Simulation summary

| Crystal | Symmetry | Case | Theory | Remark | Result |
|---|---|---|---|---|---|
| MgHf4InC2 | P-6m2 | Hg substituting for In, 1 in 4 | DFT (r2SCAN) | doubtful: the k-mesh, or the interpolation on it, may be too coarse | lattice constant a 3.293 Å; c 15.23 Å; average distance from the dopant site to its 12 nearest neighbors 3.205 Å |
| Sc5PS4 | Immm, #71 | neutral native sulfur interstitial (S_i), 30 atoms per supercell | MS1 | - | density of states within about 0.4 eV of the Fermi energy 0.412 states/eV per atom |
| potassium sodium oxide K3NaO2 | P-3m1, #164 | - | DFT-PBEsol | - | alloy formation enthalpy from the P-3m1 parent compounds Na2O and K2O 5.762 meV atom⁻¹ |
| Zn3MgS2Te2 | Pm, #6 | arsenic substituting for tellurium (As_Te) (next to 2 Mg and 2 Zn), doped with 12.5% arsenic | B3PW91 | - | calculated energy separation between the highest filled and lowest empty states 0.000 eV |
| scandium cadmium indium oxide ScCd3InO6 | R3m, #160 | - | r2SCAN+rVV10 | - | calculated widest gap in the density of states around EF 0.766 eV; calculated energy separation between the highest filled and lowest empty states 0.766 eV |
| Y3AsS2 | P-3m1, #164 | - | DFT (LDA) | doubtful: it includes the strain energy of another functional's geometry | ΔHf -2.07 eV per atom |
| yttrium fluoride YF3 | P-3c1, #165 | (0001) face, film thickness 10.4 Å | HISS+SOC | - | ionization potential 11.23 eV |
| strontium rhodium gold nitride Sr2RhAuN | P4/mmm, #123 | - | HISS+SOC | - | density of states within about 0.4 eV of the Fermi energy 0.329 states/eV per atom |
| Rb3PtH5 | P4/mbm | Au substituting for Pt, 1 in 4 | DFT (LDA) | doubtful: the moment doesn't fit the electron count, so bands are partly filled on this k-mesh | total spin moment per cell 0.875 μ_B; maximum atom-resolved spin moment 0.052 μ_B |
| intermetallic Ag4Zn5 | I4/mmm, #139 | - | v2-sregTM | - | density of states within about 0.4 eV of the Fermi energy 0.244 states/eV per atom |
| BaPt2As2 | I4/mmm | - | hybrid DFT (HSE06) | - | density of states within about 0.4 eV of the Fermi energy 0.307 states/eV per atom |
| intermetallic Sr2CaCu2 | P4/mbm, #127 | cadmium substituting for calcium (Cd_Ca), substituted fraction x = 1/6 | N12 | - | density of states within about 0.4 eV of the Fermi energy 0.644 states/eV per atom |